Calculated properties

monoclinic Ga<sub>2</sub>Te<sub>3</sub> [No. 12] by r²SCAN+D3(BJ) => density ρ 5.493 g/cm3, avg. NN distance r<sub>NN</sub> 2.614 Å, unit-cell parameter a 14.52 Å, lattice constant b 4.010 Å, c-axis lattice parameter 10.94 Å, lattice angle β of the conventional cell 97.63 degrees; vs lab value: Ga2Te3 (sphalerite, F-43m): density = 5.75 g/cm³
MgGeAs2 [I-42d], at 4.5 GPa by DFT (PBEsol) (remark: without LO-TO splitting) => maximum zone-center phonon frequency (no LO-TO splitting) 317 cm⁻¹
monoclinic Rb<sub>2</sub>BiSbO<sub>4</sub> [No. 5] by DFT-LDA => harmonic mean of the directional hole effective masses 1.761 m0, Γ-point frequency of the computational cell's topmost phonon branch 565.9 cm⁻¹, energy of mixing ΔE<sub>mix</sub> (reference states: RbSbO<sub>2</sub> and RbBiO<sub>2</sub>, both in space group C2/c) -0.417 meV per atom
trigonal SrAg<sub>2</sub>SeTe [No. 156] by TASK => harmonic mean of the directional hole effective masses 0.401 m0
trigonal MgZn<sub>2</sub>SSe<sub>2</sub> [No. 156] by r2SCAN meta-GGA => average volume per atom 18.4 Å³ per atom
rhombohedral BaVO<sub>2</sub> [No. 166] by PBEsol+DMFT (remark: not the ground state) => highest long-lived on-site d-electron moment in the paramagnetic (PM) phase 2.906 μ_B, max. d-shell μ<sub>inst</sub> 2.994 μ_B
Zr3Te [Pm-3n] by HSE06 hybrid DFT => calculated band gap 0.00 eV
trigonal Nb<sub>2</sub>MoRu<sub>9</sub> [No. 164] by PBEsol+SOC => DOS within ~0.4 eV of E<sub>F</sub> 1.073 states/eV per atom
monoclinic Hf<sub>3</sub>TaPd<sub>2</sub>Si<sub>4</sub> [No. 8] by optB88-vdW (remark: doubtful: it includes the strain energy of another functional's geometry) => energy of mixing ΔE<sub>mix</sub> (reference states: Hf<sub>2</sub>PdSi<sub>2</sub> and Ta<sub>2</sub>PdSi<sub>2</sub>, both in space group Immm) -6.188 meV per atom
monoclinic Sc<sub>4</sub>N<sub>2</sub>O<sub>3</sub> [No. 12] by r2SCAN meta-GGA => calculated band gap 2.28 eV
rhombohedral HfZrSbP [No. 160] by HISS => DOS within ~0.2 eV of E<sub>F</sub> 0.094 states/eV per atom
BaSrHf₂O₆ [R3], pressure: 10 GPa by DFT (PBEsol) (remark: without LO-TO splitting) => maximum zone-center phonon frequency (no LO-TO splitting) 715 cm⁻¹
tetragonal Mg<sub>2</sub>Sr [No. 141] by HSE06 hybrid DFT => calculated band gap 0.00 eV
hexagonal BaAu<sub>2</sub> [No. 191], in the BaCu<sub>2</sub> lattice by HSE06 hybrid DFT => lowest zone-centre optic mode frequency (negative when imaginary) -28.85 cm⁻¹
tetragonal Hf<sub>3</sub>Te<sub>2</sub> [No. 139], +4.5% axial strain in the [100] direction by SCAN+rVV10 => DOS within ~0.2 eV of E<sub>F</sub> 0.453 states/eV per atom, energy relative to the unstrained structure 14.21 meV per atom, axial stress under uniaxial loading (tensile positive) 4.492 GPa
rhombohedral Ba<sub>2</sub>MgV<sub>2</sub>O<sub>8</sub> [No. 166] by AK13 (remark: doubtful) => harmonic mean of the directional hole effective masses 2.406 m0